Task: estimate the rev-vdW-DF2 on r2SCAN+rVV10 geometries result for one CO2 molecule on a free-standing h-BN sheet one atomic layer thick with a hole made by removing 16 atoms in four pyrene-fused rings, its 10 edge atoms each bearing a single H (the relaxed defect's two sides differ, and one is called the upper) (remark: r2SCAN+rVV10 missed its lab check on the few such cases measured; partly strain, at r2SCAN+rVV10's lattice constant).
Answer: barrier to pass through the sheet from its physisorption well on the upper side 0.066 eV

Q: What does PBEsol give for single-layer NbOI2-type NbOClBr with Cl up and Br down (in a form with no polar shift, on its own relaxed lattice) (remark: not checked against measurements)?
A: The energy relative to the polar form is 12.70 meV per 8-atom cell.

Task: estimate the harmonic transition-state theory on r2SCAN+rVV10//rev-vdW-DF2 result for the reaction Ru(CH2CHCHCH2)(PhEt)* → Ru(cyclo[C(CHCH3)CHCHCHCHCH])(CH2CHCHCH2)* + H* on Ru(0001) precovered with 0.6 PhEt per nm² (1.59 nm² cell, PhEt: ethylbenzene) (remark: the same calculation in rev-vdW-DF2 missed its lab check on clean surfaces' barriers; a bond is so stretched that an adsorbate may be little more than its pieces; the barrier may be far too high, as the path may not begin at the reactant's lowest pose; may be too fast, as any rise to the separated fragments isn't counted).
Answer: log10 of the forward rate constant in s⁻¹ (200 °C) 8.4, log10 of the forward rate constant in s⁻¹ (300 °C) 9.1 and log10 of the forward rate constant in s⁻¹ (400 °C) 9.6

Task: estimate the r2SCAN with semicore states result for an O atom (bonded to 4 In at 2.11 to 2.43 Å) in amorphous indium-gallium oxide (2:1 In:Ga) (defect-free, quenched sample 7) (remark: such values missed their lab check; a learned potential made the glass).
Answer: quadrupole coupling C_Q of ¹⁷O 2.82 MHz

Task: estimate the rev-vdW-DF2 result for the transition state for diffusion of S into the Si-terminated hexagonal MoSi2(10-11) surface (1.4 S atoms/nm², between its most stable site on the surface and that up to 2.15 Å deep) (remark: the saddle leads to a state with a displaced host atom).
Answer: height of S above the clean surface's top atoms -1.76 Å, distance from S to the nearest Si 2.20 Å, distance from S to the nearest Mo 2.31 Å and Bader charge of S -1.24 e

Task: estimate the r2SCAN+rVV10 result for polar orthorhombic (Pca21) Hf0.5Zr0.5O2 with Tm on 6.25% of the cation sites and compensating vacancies on 1.56% of the O sites (stress-free, one quasi-random Hf15Zr15Tm2O63 cell, uniform polarization reversal through the tetragonal structure).
Answer: mean travel of the anions relative to the cations 0.539 Å and effective charge of an anion over its travel -1.96 e

Q: What does r2SCAN give for GaSb in F-43m (in compression along [111], other stresses relaxed) (remark: past the first instability in r2SCAN)?
A: The strain energy (at 16% compressive strain) is 241.7 meV/atom, the strain energy (at 18% compressive strain) is 301.7 meV/atom and the strain energy (at 20% compressive strain) is 362.8 meV/atom.

Q: What does r2SCAN+rVV10 give for a loss peak (mostly the O-H stretch of weakly hydrogen-bonded OH bonded to Si) in the infrared difference spectrum (after less before, reacting groups only, field normal to the surface, 20 cm-1 line width) of the step O-SiMe3* + SiH(NMe2)3 → O-SiH(NMe2)2* + SiMe3(NMe2) (earlier: SiMe3(NMe2) binds at O-H and loses NMe2 as HNMe2) on α-cristobalite SiO2(101) slab bearing 4.9 single silanols (≡Si-OH) per square nanometer of surface (1.6 nm² cell) (remark: such values missed their lab check in r2SCAN+rVV10; the product may have lower forms)?
A: The harmonic wavenumber is 3695 cm-1.

Task: estimate the r2SCAN result for In at a Σ = 7 (321)[-111] symmetric tilt boundary in BCC Mo (substituting on the most compressed Mo site, one solute atom per 0.93 nm²) (remark: this method missed its lab check).
Answer: segregation energy from a substitutional site in bulk Mo (negative if bound) -0.35 eV

Q: What does r2SCAN give for an O atom (bonded to 2 In, 1 Ga and 1 Zn; 2.98 Å from the defect) at an O vacancy holding one H (charge +1; as H on metal; the missing O was bonded to 3 In and 1 Ga; nearest metals Ga at 1.9 Å, In at 2.3 Å, In at 2.5 Å, In at 2.8 Å and In at 3.5 Å) in amorphous In-Ga-Zn oxide (In:Ga:Zn = 10:1:1) (remark: such values missed their lab check; a learned potential made the glass)?
A: The quadrupole coupling C_Q of ¹⁷O is 3.18 MHz and the field-gradient asymmetry η is 0.43.

Task: estimate the rev-vdW-DF2//r2SCAN+rVV10 result for the reaction Hf* + F* + H2(g) → HfH* + HF(g) at a top Hf atom (originally bonded to 6 F; already out on the surface, 6.3 Å from its lattice site) on fluorinated (-111) facet of m-HfO2 carrying 18.3 F per square nanometre (in a rebuilt form of the surface, 1.31 nm² cell) (remark: not checked against measurements; the surface has many rebuilt forms, and lower ones may exist; the surface is metastable, as it has a lower form).
Answer: reaction energy of the ligand's uptake 2.33 eV

Task: estimate the HSE06 on r2SCAN geometries result for an O atom (bonded to 2 In and 2 Zn; 3.47 Å from the defect) at an O vacancy (charge +2; the missing O was bonded to 2 In and 2 Zn; nearest metals Zn at 2.2 Å, In at 2.5 Å, In at 2.6 Å, Zn at 2.7 Å and Zn at 3.1 Å) in amorphous In-Zn oxide (In:Zn = 1:2) (remark: such values missed their lab check; a learned potential made the glass).
Answer: quadrupole coupling C_Q of ¹⁷O -4.07 MHz

Task: estimate the r2SCAN result for Sn on Ga's site next to interstitial N in wurtzite GaN in P63mc (in its lowest form at each charge) (remark: the pair may not be bound; not checked against measurements).
Answer: lowest principal value of the elastic dipole (positive if it expands the crystal) (charge +2, Fermi level at the valence band top) 17.1 eV, middle principal value of the elastic dipole (positive if it expands the crystal) (charge +2, Fermi level at the valence band top) 25.6 eV and highest principal value of the elastic dipole (positive if it expands the crystal) (charge +2, Fermi level at the valence band top) 33.6 eV

Q: What does ωB97M-V/C-PCM//B3LYP-D4 give for the aqueous cleavage of the Si-N bond of Si(OSi(OH)3)(OH)2-NHSiH3 (a cluster model of nitride with silica on it) by F⁻ with NH4⁺ (3 further explicit waters, etchant at 1 mol/L, its parts already together, associative path) (remark: this method missed its lab check)?
A: The Gibbs energy of the product complex relative to the separated reactants (25 °C) is -15.6 kJ/mol.

Q: What does HSE06+D3(BJ) give for S substituting for O near the interface of amorphous HfO2 on single-layer MoS2 (1.4 Å into the amorphous HfO2 from interface 2, at a site bonded to 3 Hf, Fermi level at the VBM of monolayer MoS2, against orthorhombic S8 and O2 molecules) (remark: one site in one model; includes a wider rearrangement of the stack; its depth differs with its charge; not checked against measurements)?
A: The formation energy (charge +4) is -2.89 eV.

Q: What does HSE06 on r2SCAN geometries give for an H atom (neighbours Ga at 1.58 Å (which has 3 O); nearest O at 2.69 and 2.90 Å) at an O vacancy holding one H (charge 0; as H on metal; the missing O was bonded to 1 In and 2 Ga; nearest metals Ga at 1.7 Å, In at 2.1 Å, Ga at 2.4 Å, In at 3.0 Å and Ga at 3.6 Å) in amorphous indium-gallium oxide (1:2 In:Ga) (remark: not checked against measurements; a learned potential made the glass; it may ionize in a larger cell; this form is never the stable one in HSE06)?
A: The isotropic ¹H hyperfine coupling is 62.6 MHz, the principal ¹H hyperfine value (smallest in size) is 57.6 MHz, the principal ¹H hyperfine value (middle in size) is 59.9 MHz and the principal ¹H hyperfine value (largest in size) is 70.3 MHz.